Formula & System & Theory & Remark & Result \\
\hline
hydroxylated α-cristobalite SiO$_{2}$(101) (single silanols, 4.9 OH/nm²) & reaction O-Si(SiCl3)Cl2* + OH → O-Si(SiCl3)Cl(OH)* + Cl (ligand's substitution by a radical; following O-H* + Si2Cl6 → O-Si(SiCl3)Cl2* + HCl; the grafted Si is bonded to one O of the surface; SiCl3 = trichlorosilyl), 1.63 nm² cell & HSE06-D3(BJ)//r2SCAN+rVV10 & - & vacuum-aligned lowest empty level of the slab after reaction and purge of any gaseous product -1.26 eV \\
Cl-Si(100) surface (2×1, 1 Cl on each dimer atom) & etch step (*Si)2(*SiCl)Si• + PF5(g) → (*Si)2(*SiCl)SiF + PF4(g) (the dangling bond taking F from PF5), 1.18 nm² cell & r2SCAN+rVV10 & its k-points omit Γ, so the gap may be too wide & lowest unoccupied eigenvalue of the reacted slab, referenced to the vacuum level, with no gas-phase products present -4.77 eV \\